Calculated properties

- Al3Ga5P4As4 in P-1: DFT (LDA) (remark: doubtful: it includes the strain energy of another functional's geometry) energy of mixing ΔE_mix (reference states: Al2PAs and Ga2PAs, both in space group C2/m) 15.86 meV per atom
- Al5As4Ga3P4 in P1, No. 1: GFN1-xTB (tight binding) (remark: doubtful: it includes the strain energy of another functional's geometry) energy of mixing ΔE_mix (reference states: Al2PAs and Ga2PAs, both in space group C2/m) -41.74 meV per atom